Computed values

compound & functional & remark & formation energy (against H2O(g) and H2(g)) [eV] \\
\hline
OH adsorbed on the Rh(100) surface & rev-vdW-DF2 & this method missed its lab check & -0.31 \\